formula; symmetry; functional; result
PdCu5Sb3; Pmmn; r2SCAN; average volume per atom 16 Å3/atom
Mo3Ga2; P4/mbm; r2SCAN; average volume per atom 15 Å3/atom
trigonal Rb₂Hf₆N₉; P3̄1m, #162; r2SCAN; "crystallographic density Dx 8.69 g/cm³; energy relative to competing phases 65 meV per atom; cohesive energy per atom 6.42 eV per atom; density of states at the Fermi level 0.34 per eV per atom"
tetragonal KAl₅Sb₄Te₂; I4̄m2, #119; r²SCAN+rVV10; E_form -0.5 eV per atom
AgFeSe2; Pna21; r2SCAN; "crystallographic density Dx 5.54 g/cm³; energy relative to competing phases 9 meV per atom; cohesive energy per atom 3.46 eV per atom"
orthorhombic CaYSiO₃N; Pnma, #62; PBEsol, at the ground state's structure; predicted Ce³⁺ 5d level position below the host CBM 0.55 eV
rhombohedral AcBiAl₂O₆; R3, #146; HSE06; net magnetization 0.0 μB/atom
triclinic Zn₄In₃Ga₃As₆Te₄; P1, #1; r²SCAN+rVV10; E_form -0.4 eV per atom